Simulation summary

Task: estimate the HSE06 result for a H–Mg defect pair (H_i–Mg_Ga) in GaAs (charge -1, spin 1/2, about Cs symmetry, nucleus: Ga with 4 As at 2.44 to 2.46 Å, 7.95 Å from the atom with the most spin) (remark: this charge is never the stable one; not fully relaxed; the isotropic part lacks core polarization).
Answer: principal ⁶⁹Ga hyperfine value (smallest in size) 167 MHz, principal ⁶⁹Ga hyperfine value (middle in size) 169 MHz and principal ⁶⁹Ga hyperfine value (largest in size) 185 MHz

Task: estimate the HSE06 result for As on O's site in wurtzite ZnO (P63mc) (net spin 0 μB at charge +3 and 1 μB at charge +2) (remark: it has rearranged away from the named sites; the same atoms are lower as another defect; a lower electronic state was found; one charge is never the lowest (negative U); one vibration describes it poorly; such values missed their lab check).
Answer: Huang Rhys factor (charge +3, from the geometry of charge +2) 58, effective phonon energy (charge +3, along the +3/+2 configuration coordinate) 29 meV and effective phonon energy (charge +2, along the +3/+2 configuration coordinate) 22 meV

Task: estimate the r2SCAN+rVV10 result for the reaction N-Ta(NMe2)4* + N → N-Ta(NMe2)3(NMeCH2)* + NH (hydrogen abstraction by a radical; following N-H* + Ta(NMe2)5 → N-Ta(NMe2)4* + HNMe2; the grafted Ta is bonded to one N of the surface) on θ-TaN(0001) terminated by a full layer of NH at the sites of the next N layer (0.89 nm² supercell).
Answer: Bader charge of the reacting C atom at the transition state 0.32 e, Bader charge of the reacting H atom at the transition state 0.27 e and Bader charge of the reacting N atom at the transition state -0.32 e

Q: What does RPBE//rev-vdW-DF2 give for the reaction Ru(EtCp)* → Ru(cyclo[C(CH2CH2)CHCHCHCH])* + H* on Al/Ru-terminated RuAl(110) (remark: this method puts whole depositions too far uphill)?
A: The reaction energy (each species adsorbed separately) is 0.46 eV.

Task: estimate the rev-vdW-DF2//r2SCAN+rVV10 result for a neutral Bi atom on Ge's site in Cl-covered Ge(001)-2×1 (1.28 nm² supercell) (remark: r2SCAN+rVV10 missed its lab check).
Answer: segregation energy from the ninth atomic layer to the top atomic layer, with that site's Cl gone to the gas as ½ Cl2 (negative if favourable) -0.29 eV

Q: What does r2SCAN on a learned potential's geometries give for an additional C atom in a-Ti47N33O20 (mean value for the set of cells) (remark: a learned potential made the glass; too high, as those sites weren't relaxed in DFT)?
A: The median energy of its other sites above the most stable is 4.00 eV.

Task: estimate the PBEsol on r2SCAN geometries result for a W substitutional on Al in Mo3Al (Pm-3n, cubic) (remark: not checked against measurements).
Answer: solution energy (against bulk W and bulk Al) 1.74 eV

Q: What does DD-PBE0 on HSE06 geometries give for a Ru substitutional on Ga in GaP (charge -1, spin 1, about C3v symmetry, nucleus: P with 1 Ru at 2.27 Å and 3 Ga at 2.36 to 2.37 Å, 2.27 Å from the atom with the most spin) (remark: the ground state is unsure; the isotropic part lacks core polarization)?
A: The isotropic ³¹P hyperfine coupling a is -28.6 MHz and the axial ³¹P hyperfine coupling b (A∥ = a + 2b) is -2.64 MHz.